According to r²SCAN, Fr2BaSrF6 in Fm-3m (+2% biaxial strain in the (111) plane) has a lowest optical phonon at the zone centre (negative if imaginary) of -62.08 cm⁻¹.